With r²SCAN+rVV10, we obtain for Y2PtSe4 in P21/m, #11 an E_form of -1.58 eV per atom. Calculations on TiSnO4 in Pmc21 with r²SCAN yield an E_form of -2.48 eV per atom. Calculations on TaN (tantalum(III) nitride) in C2/m, #12 (non-spin-polarized) with r²SCAN yield an E_form of -1.22 eV per atom. In experiments on TaN (hexagonal), the formation enthalpy is -251 kJ/mol (298 K). With r²SCAN+rVV10, we obtain for SrBiCl5 in Pca21, #29 (non-spin-polarized) an E_form of -1.94 eV per atom. With r²SCAN, we obtain for Y3B2 in Immm, #71 an E_form of -0.22 eV per atom. With r²SCAN, we obtain for ordered CaSn0.5Si0.5Te3 in P-1, #2 an E_form of -0.83 eV per atom. Calculations on Ir2WTe6 in P-31m, #162 with r²SCAN+rVV10 yield an E_form of -0.07 eV per atom. Calculations on Gd3Ni2Pb in I4cm with r²SCAN yield an E_form of -0.41 eV per atom. Calculations on VMo3N4 in P63mc, #186 with r²SCAN yield an E_form of -0.68 eV per atom. Calculations on ZnGe2(NH3)2(CH3)2S4 in I212121, #24 with HSE06 yield an E_form of -0.37 eV per atom. Calculations on Be2Al6O11 in P-1, #2 with r²SCAN yield an E_form of -3.19 eV per atom. With r²SCAN, we obtain for MnHfN2 in P63mc, #186 an E_form of -1.33 eV per atom. Calculations on cubic pyrochlore silver metaantimonate with r²SCAN yield an E_form of -1.15 eV per atom. With r²SCAN+rVV10, we obtain for Ca2SnS4 in P-4, #81 an E_form of -1.56 eV per atom. With r²SCAN, we obtain for Gd2Nb2O7 in Fd-3m, #227 an E_form of -3.25 eV per atom. Calculations on Na2Co(CO3)2 in R-3 with r²SCAN+U yield an E_form of -1.75 eV per atom. With r²SCAN, we obtain for MnNi3 in P63/mmc, #194 an E_form of -0.17 eV per atom. Calculations on Fr3KPt2BiSb3 in P21/m, #11 with r²SCAN+rVV10 yield an E_form of -0.54 eV per atom. Calculations on W2As2O9 in Pmn21, #31 with r²SCAN+rVV10 yield an E_form of -1.91 eV per atom. With r²SCAN, we obtain for VCr3Ni3 in Pm, #6 (non-spin-polarized) an E_form of 0.07 eV per atom. Calculations on Ti5FeSb6 in P-3m1 with r²SCAN yield an E_form of -0.46 eV per atom. Calculations on BiPO4 (bismuth orthophosphate) in P31m, #157 with r²SCAN yield an E_form of -1.79 eV per atom. In experiments on BiPO4 (monoclinic, P21/c), the formation enthalpy is -1173 kJ/mol. Calculations on PtTiSF6 in I-42d, #122 with r²SCAN+U+rVV10 yield an E_form of -2.47 eV per atom. Calculations on Mn2Co4Ga in R-3m with r²SCAN yield an E_form of -0.16 eV per atom. With r²SCAN, we obtain for TaCoSi2 in P1, #1 an E_form of -0.48 eV per atom. With r²SCAN, we obtain for ScGe3Te in P-3m1, #164 an E_form of -0.48 eV per atom. With r²SCAN, we obtain for Y2Sc3Ni3 in Pbcm an E_form of -0.33 eV per atom. With r²SCAN, we obtain for SrCuZnF7 in C2/c, #15 an E_form of -2.70 eV per atom. With HSE06, we obtain for CsMn4AsS3 in Cmcm, #63 an E_form of -1.05 eV per atom. With GGA-PBEsol, we obtain for Ca2CuNiN2 in P42/mnm, #136 an E_form of -0.65 eV per atom. Calculations on SbAs (antimony arsenide) in C2/m, #12 with r²SCAN+rVV10 yield an E_form of 0.02 eV per atom. Calculations on Li2CuNbS4 in I-4, #82 with r²SCAN yield an E_form of -1.11 eV per atom.